r2SCAN+rVV10 gives the reaction NH3(g) + Cl* → NH2* + HCl(g) (exchange with a surface group; the molecule's H atom bonds to the surface group's Cl atom, and the rest of the molecule stays on the surface) at a surface In atom on InN (10-10) surface, otherwise clean (H adsorbed on a neighbouring N atom, 1.61 nm² slab cell) (remark: the saddle covers only part of the step; the saddle may be that of another motion) a transition-state interatomic distance of the H–Cl bond made in the reaction of 3.73 Å, a d(N–H) at the TS (bond cleaved) of 1.01 Å, a d(In–Cl) at the TS (bond cleaved) of 2.51 Å and a lower bound on ν‡ (imaginary mode, absolute value) of 84 cm-1. r2SCAN+rVV10 predicts that the reaction O-H* + CoCl2(tmeda) → O-CoCl(tmeda)* + HCl (first ligand exchange; tmeda = tetramethylethylenediamine) on α-cristobalite SiO2(101) with 4.9 single silanols per nm² (1.63 nm² cell) (remark: the saddle may be that of another motion) has a transition-state interatomic distance of the H–Cl bond made in the reaction of 1.43 Å, a transition-state interatomic distance of the Co–O bond made in the reaction of 1.90 Å, a d(O–H) at the TS (bond cleaved) of 1.37 Å, a d(Co–Cl) at the TS (bond cleaved) of 2.50 Å and a lower bound on ν‡ (imaginary mode, absolute value) of 98 cm-1.